We ran hybrid DFT (HSE06) on Cu2HgCl2Br2 (space group No. 5) (remark: without LO-TO splitting) and found that its highest zone-center phonon frequency is 221 cm⁻¹.